Crystal	Space group	Case	Theory	E_strain [meV atom⁻¹]	Average in-plane normal stress (+ tensile, − compressive) [GPa]
Sn2SSe	R-3m	-3% biaxial (10-10) strain at constant perpendicular cell length	LDA	20.61	-4.837